{"compound": "a-La2O3", "system": "reaction La-O + NH3 → La-NH2 + H-O of one molecule with one La-O bond, single 2.55 Å bond chosen for low ETS, 6 O around the attacked La and 4 La around the leaving O, whose other bonds make 89°, 94° and 122° with this one", "method": "r²SCAN on r²SCAN+rVV10 geometries", "remark": "not checked against measurements; a learned potential made the glass; other bonds change too; the search is unsure in glasses with a metal", "relative energy ΔE of the reactant complex (free gas + empty glass = 0) [eV]": 0.16}
{"compound": "OH-terminated bixbyite In2O3(111) with a bridging OH density of 3.4 nm⁻²", "system": "Zr atom (in C9H17N2Zr; bonded to 2 N and 5 C, and to O of the surface) of the adsorbed product of the step O-H* + ZrCp(NMe2)3 → O-Zr(C5H5)(NMe2)2* + HNMe2, surface coverage 0.56 nm⁻²", "method": "r²SCAN+rVV10", "remark": "the product may have lower forms", "length of the shortest zirconium–nitrogen bond [Å]": 2.16, "maximum Zr–N bond length [Å]": 2.19, "length of the shortest zirconium–carbon bond [Å]": 2.53, "maximum Zr–C bond length [Å]": 2.62, "r(Zr_ads–O_surf) [Å]": 1.85, "perpendicular height above the outermost heavy atom of the adsorbate-free substrate [Å]": 1.6}
{"compound": "Si", "system": "nearest-neighbor Sn_Si–Li_i pair, charge +1, C2v symmetry, atom: the defect's Li, with 9 Si and 1 Sn as neighbours", "method": "RPBE at r²SCAN's lattice", "Einstein frequency along the stiffest axis (all other atoms fixed, 64-site supercell, single k-point) [1/cm]": 406}
{"compound": "adsorbed HI on Al-terminated Al3Ta(110) carrying 6.5 pre-adsorbed I per nm²", "system": "1.4 nm² of surface per periodic cell", "method": "RPBE//rev-vdW-DF2", "remark": "the same calculation in rev-vdW-DF2 missed its lab check on clean surfaces; an adsorbed state may be short-lived; the layer has a lower arrangement that the search missed", "change in adsorbate binding energy from the clean surface (positive = weakened, negative = strengthened) [eV]": 0.04}
{"compound": "InAs (indium(III) arsenide)", "system": "Br incorporated on the As sublattice, charge +2", "method": "DFT-r2SCAN", "remark": "the host's gap nearly or wholly closes in this functional", "radial force constant kr between Br and each of its 4 nearest In neighbours [eV/Å²]": 0.3}
{"compound": "MgO", "space_group": "Fm-3m", "system": "B on Mg's site next to N on O's site, charge 0, Cs symmetry, local vibrational mode: the highest of 4, shared by the defect's B and N", "method": "PBEsol at r²SCAN's lattice", "remark": "its lab check passed, but had no case like this", "harmonic wavenumber ν̃ [1/cm]": 1212}
{"compound": "hydroxylated monoclinic (-111) HfO2 with surface densities of 2.3 × 10¹⁴ cm⁻² terminal OH, 2.3 × 10¹⁴ cm⁻² bridging OH and 2.3 × 10¹⁴ cm⁻² H2O", "system": "N atom (bonded to 2 C and Hf, and to Hf of the surface) of intact adsorbed Hf(NMe2)4, surface coverage 0.76 nm⁻²", "method": "PBEsol ΔSCF on r²SCAN+rVV10 geometries", "remark": "not checked against measurements; at best metastable, as a reacted form is lower; a bond of the surface opens", "N 1s XPS chemical shift vs. N bonded to 2 C and one Hf in gaseous tetrakis(dimethylamido)hafnium [eV]": -0.06}
{"compound": "o-Hf0.5Zr0.5O2 (Pca2₁, polar)", "system": "(101) film, -1% biaxial strain, Hf16Zr16O64 SQS cell, homogeneous polarization switching with polar and spacer layers interchanged", "method": "DFT-PBEsol", "remark": "not checked against measurements", "polarisation switching barrier [meV per formula unit]": 58.5, "c-axis spontaneous polarization, half the polarization change on switching [μC cm⁻²]": 56.7}
{"compound": "InGaZnO4", "space_group": "P2/m", "system": "nearest-neighbor F_O–F_i pair, ordered cations, at the O site with nearest neighbours 2 Ga + 2 Zn (d_avg = 1.99 Å), spin moment 1 μB in the +1 charge state and 0 μB in the 0 charge state", "method": "DFT-r2SCAN", "remark": "one charge would lose its carrier to a band; from an extrapolated curve; such barriers missed their lab check, and real ones can be far lower", "classical barrier to electron trapping by the defect in charge state +1, from configuration-coordinate curves [eV]": 1.23, "Eb (Marcus), electron capture, q = +1 [eV]": 1.77, "classical hole trapping barrier from configuration-coordinate potential energy curves, defect charge 0 before capture [eV]": 0.17, "Marcus barrier for hole capture in charge state 0 [eV]": 0.17}
{"compound": "monoclinic HfO2(010) slab contacted on both sides by TiN(001)", "system": "Si on Hf's site (3.1 Å into the monoclinic HfO2(010) from the electrode's outer plane; nearest its centre are Si at 0.0 Å, O at 1.6 Å and O at 1.6 Å) in a stack", "method": "PBEsol on r²SCAN geometries", "remark": "atoms' shifts narrowly missed their lab check; one small model of the interface; the stack has a lower, rebuilt form; includes a wider rearrangement of the stack", "defect-induced initial-state O 1s binding-energy shift for one atom 1.6 Å from the defect center (lower-valued of 2 site types at that distance) [eV]": 0.46, "initial-state O 1s core-level shift (CLS) in binding energy due to the defect for a single atom at 1.6 Å from its centre (higher in value of 2 inequivalent sites there) [eV]": 0.65, "defect-induced initial-state O 1s binding-energy shift for one atom 1.7 Å from the defect center (lower-valued of 2 site types at that distance) [eV]": 0.54, "initial-state O 1s core-level shift (CLS) in binding energy due to the defect for a single atom at 1.7 Å from its centre (higher in value of 2 inequivalent sites there) [eV]": 0.61, "initial-state O 1s binding energy shift due to the defect, for a single atom 2.8 Å from the defect centre [eV]": -0.04, "initial-state Hf 4f binding energy shift due to the defect, for a single atom 3.2 Å from the defect centre [eV]": 0.66}
{"compound": "AgCl(100)", "system": "reaction Ag(DME)* + Cl* → Ag vacancy + AgCl(DME)(g) (DME = 1,2-dimethoxyethane) at a top Ag atom (originally bonded to 4 Cl), 1.81 nm² cell", "method": "HSE06-D3(BJ)//r²SCAN+rVV10", "remark": "not checked against measurements; the whole slab distorted, so it may not be the real surface", "desorption energy of the volatile etch product [eV]": 2.63}
{"compound": "supported Re_2 cluster on SiC(0001) (4H polytype, one terminal H on every top Si site)", "system": "lowest-energy motif found, surface reactions not excluded", "method": "r²SCAN+rVV10", "remark": "this method missed its lab check; it reacts with the surface, and a lower structure may well be missing", "Eb/n relative to isolated adatoms (positive = attractive) [eV]": 1.06, "energy per metal atom referenced to the bulk phase of the metal [eV]": 3.76, "Eb/n relative to isolated gas-phase atoms (positive = bound) [eV]": 4.20}
{"compound": "the reaction CH2CHCH* → CHCHCH* + H* on Al/Cu-terminated η2-CuAl(001) (axes b < c < a)", "method": "harmonic transition-state theory on r²SCAN+rVV10//rev-vdW-DF2", "remark": "the same calculation in rev-vdW-DF2 missed its lab check on barriers", "log10 k_fwd (s⁻¹) at 200 °C": 1.6, "log10 k_fwd (s⁻¹) at 300 °C": 3.5, "log10 k_fwd (s⁻¹) at 400 °C": 4.9, "base-10 logarithm of the per-site reverse rate constant in s⁻¹ at 300 °C and unit coverages": 5.5}
{"compound": "OsAl", "space_group": "Pm-3m", "system": "vacancy-mediated migration of ruthenium, Al-site substitutional–vacancy pair, vacancy also on the Al site", "method": "PBEsol on r²SCAN geometries", "remark": "the same calculation in r2SCAN missed its lab check; an upper bound", "activation energy of diffusion at a fixed vacancy concentration [eV]": 3.68}
{"compound": "α-Al2O3", "space_group": "R-3c", "system": "Cr on Al's site, charge +2, spin 1/2, about C1 symmetry, nucleus: O with 1 Cr at 1.68 Å and 3 Al at 1.99 to 2.23 Å, 1.68 Å from the atom with the most spin", "method": "PBEsol on HSE06 geometries", "remark": "the sign means little, as η is near 1", "CQ(¹⁷O) [MHz]": 1.63}
{"compound": "the gas-phase silylation Cu(P(CH3)3)(acac) + Si2H6 → Cu(P(CH3)3)(SiH3) + SiH3OC(CH3)(CHC(CH3)(O))", "system": "acac: acetylacetonate", "method": "r²SCAN-D4//ωB97X-D3(BJ)", "remark": "not checked against measurements", "enthalpy of reaction at 298 K [kJ mol⁻¹]": 60.2}
{"compound": "alpha-quartz SiO2", "space_group": "P3221", "system": "B on Si's site next to interstitial K, in its lowest form at each charge", "method": "DFT-HSE06", "remark": "depends on the cell's size; not checked against measurements", "defect relaxation volume for q = 0 [Å^3]": 24.1, "dE_f/dε for biaxial strain in the (001) plane, tension positive, q = 0 [meV/%]": -114, "strain sensitivity of the defect formation energy under [100] uniaxial tensile stress, signed minimum over orientations (q = 0) [meV/%]": -86, "maximum ∂E_form/∂ε over orientations, uniaxial tension along [100] with lateral relaxation, charge state 0 [meV/%]": -5}
{"compound": "N(CH3)4⁺-assisted Si–O cleavage by aqueous OH⁻ in the Si(OSiH3)(OH)F-OSiH3 model of SiO2", "system": "1 M pre-complexed etchant, +3 explicit H2O, associative route", "method": "PBE0-D3(BJ)/SMD//B3LYP-D4", "remark": "this method missed its lab check", "overall free-energy barrier ΔG‡ (25 °C, largest climb from the reactants or any earlier minimum) [kJ mol⁻¹]": 61.9, "log10 of the pseudo-first-order Eyring rate constant per bond in s⁻¹ at 25 °C and 1 mol/L preassociated etchant": 2.0}
{"compound": "interstitial H near the interface of monoclinic ZrO2(001) on amorphous SiO2", "system": "1.5 Å into the amorphous SiO2 from interface 1, bonded to 1 O at charge +1, bonded to 1 Si at charge -1, Fermi level at the VBM of monoclinic ZrO2, against H2 molecules", "method": "DFT-HSE06", "remark": "one site in one model; includes a wider rearrangement of the stack; not converged with the cell's size; its depth differs with its charge; not checked against measurements", "formation energy of the +1 charge state [eV]": -4.09}
{"compound": "clean AlN(10-10)", "system": "C atom (in C2H6N; bonded to 3 H and N; C-N 1.43 Å) of reacted ZrCp(NMe2)3 (split into C9H17N2Zr (on Al and N) and C2H6N (on Al)), surface coverage 0.59 nm⁻²", "method": "HSE06 ΔSCF on r²SCAN+rVV10 geometries", "remark": "not checked against measurements; other products may be lower", "ΔBE(C 1s) relative to C bound to 3 H and N in CpZr(NMe2)3 vapor [eV]": -0.22}
{"compound": "clean TiN(100)", "system": "reaction AlMe2* → AlMe* + Me* (further dissociation; following AlMe3 → AlMe2* + Me*; the grafted Al is bonded to one N of the surface), cell cross-section 1.16 nm² parallel to the surface", "method": "RPBE//r²SCAN+rVV10", "remark": "not checked against measurements; its electronic state is in doubt", "reaction energy [eV]": 0.99}
{"compound": "Ir(111) surface step CH3CH2OH(a) → CH3CHOH(a) + H(a) (1.9 MeCp/nm² preadsorbed)", "system": "1.61 nm² of surface per periodic cell", "method": "rev-vdW-DF2", "remark": "this method missed its lab check on clean surfaces' barriers; any barrier to entering the layer is left out", "transition-state energy relative to the gas-phase reactant [eV]": 0.02}
{"compound": "Hf(NH3)F4* → Hf(NH3)F3* + F* on Hf/N-terminated HfN(100)", "method": "harmonic transition-state theory on RPBE//rev-vdW-DF2", "log10 k_fwd (s⁻¹) at 200 °C": -1.8, "log10 k_fwd (s⁻¹) at 300 °C": 0.5, "log10 k_fwd (s⁻¹) at 400 °C": 2.1, "base-10 logarithm of the per-site reverse rate constant in s⁻¹ at 300 °C and unit coverages": 4.6}
{"compound": "gas-phase dissociative ionization e⁻ + Pd(allyl)2 → Pd(allyl)⁺ + allyl + 2 e⁻", "method": "CCSD(T)//ωB97X-D3(BJ)", "remark": "not checked against measurements", "thermochemical threshold at 0 K [eV]": 9.50}
{"compound": "IrAl", "space_group": "Pm-3m", "system": "vacancy-mediated migration of cobalt, Ir-site substitutional–vacancy pair, vacancy also on the Ir site", "method": "RPBE on r²SCAN geometries", "remark": "the same calculation in r2SCAN missed its lab check; may not be converged with the cell's size; an upper bound", "activation energy of diffusion at a fixed vacancy concentration [eV]": 4.34}
{"compound": "monolayer SnGeSSe adopting the SnS structure, with Ge and Se located above Sn and S", "system": "zigzag-polarized form, at the polar phase's lattice", "method": "DFT-PBEsol", "remark": "not checked against measurements", "total-energy difference E − E(polar) [meV per 4-atom cell]": 15.97}
{"compound": "clean InP(110)", "system": "reaction SiH3(NiPr2) → SiH3* + NiPr2* (dissociative adsorption), cell cross-section 1.47 nm² parallel to the surface", "method": "rev-vdW-DF2//r²SCAN+rVV10", "remark": "r2SCAN+rVV10 missed its lab check on barriers; a lower path may exist", "activation barrier relative to the adsorbed state [eV]": 1.17, "ΔE‡ measured from the infinitely separated reactants [eV]": 0.47, "reverse barrier [eV]": 0.73, "ΔE‡_overall, largest rise from any state to a subsequent one [eV]": 1.17}
{"compound": "Si42C10O64 model of amorphous silicon oxycarbide containing 9 at.% carbon and no hydrogen", "system": "reaction Si-O + CH3OH → Si-OCH3 + H-O of one molecule with one Si-O bond, for one 1.67 Å Si–O bond chosen for its low-energy transition state, attacked Si coordinated by 4 O, leaving O by 2 Si, Si–O–Si angle 133°", "method": "transition-state theory on r²SCAN+rVV10", "remark": "not checked against measurements; the glass is a bond-switching model; other bonds change too; includes the molecule's move from another atom, where it may react more easily; no tunnelling or back reaction", "log10 of the pre-exponential factor in s⁻¹ at 25 °C, including the zero-point contribution": 14.5, "decadic logarithm of the rate coefficient in s⁻¹ for a molecule in the site neighbouring the bond at 400 °C": 9.7, "log10 of the pre-exponential factor in s⁻¹ at 400 °C, including the zero-point contribution": 13.6, "decadic logarithm of the rate coefficient in s⁻¹ for a molecule in the site neighbouring the bond at 900 °C": 11.1, "log10 of the pre-exponential factor in s⁻¹ at 900 °C, including the zero-point contribution": 13.3}
{"compound": "amorphous In-Zn oxide (In:Zn = 1:2)", "system": "O atom (bonded to 2 In and 2 Zn; 3.60 Å from the defect) at interstitial H (charge +1; as a hydroxyl; nearest metals Zn at 2.3 Å, Zn at 2.5 Å, In at 2.7 Å, In at 2.7 Å and In at 2.7 Å)", "method": "HSE06 on r²SCAN geometries", "remark": "such values missed their lab check; a learned potential made the glass", "¹⁷O quadrupolar coupling constant C_Q [MHz]": -3.85}
{"compound": "clean Co(0001) surface", "system": "Si atom (in BrSi; bonded to Br, and to 4 Co of the surface) of reacted SiBr4 (split into BrSi (on Co) and 3 × Br (on Co)), surface coverage 1.19 nm⁻²", "method": "RPBE ΔSCF on r²SCAN+rVV10 geometries", "remark": "its lab check passed, but had no case like this; other products may be lower", "Si 2p3/2 core-level binding energy relative to EF (calibrated against one experimental peak) [eV]": 99.61}
{"compound": "the reaction Al(CH3CH(CH2)CH3)2(acac)* → Al(CH3CH(CH2)CH3)(acac)* + CH3CH(CH2)CH3* on Al/Cu-terminated θ-CuAl2(101)", "system": "acac: acetylacetonate", "method": "r²SCAN+rVV10//rev-vdW-DF2", "remark": "the same calculation in rev-vdW-DF2 missed its lab check", "Ea from the adsorbed reactant [eV]": 0.36, "transition-state energy relative to the gas-phase reactant [eV]": -0.96}
{"compound": "NH3-assisted oxidation by H2O2 in water of the Si-Ge bond in a SiH(OH)2-GeH3 cluster representing SiGe", "system": "3 extra explicit H2O, preassociated etchant at 1 mol/L, multistep oxidation", "method": "ωB97M-V/SMD//B3LYP-D4", "remark": "this method missed its lab check; the change with temperature is unreliable; ωB97M-V's barriers for Ge and SiGe are far above those from measured etch rates", "overall free-energy barrier ΔG‡ (80 °C, largest climb from the reactants or any earlier minimum) [kJ mol⁻¹]": 63.2, "log10 of the pseudo-first-order Eyring rate constant per bond in s⁻¹ at 80 °C and 1 mol/L preassociated etchant": 3.5}